DFT results

* hydroxyl-covered monoclinic HfO2(-111) with OH densities of 2.3 nm⁻² (terminal) and 2.3 nm⁻² (bridging), surface Hf atom (bonded to 6 O, and to N of the adsorbate; 1.8 Å below the adsorbate-free surface's top heavy atom; one of 2 alike) beside reacted Sn(NMe2)4 (turned into C8H25N4Sn (with H from the slab, on Hf and O)), areal coverage of 0.76 per square nanometer: r²SCAN+rVV10 (remark: other products may be lower) length of the shortest hafnium–oxygen bond 2.07 angstrom, max. Hf-O bond distance 2.26 angstrom, r(Hf_surf–N_ads) 2.56 angstrom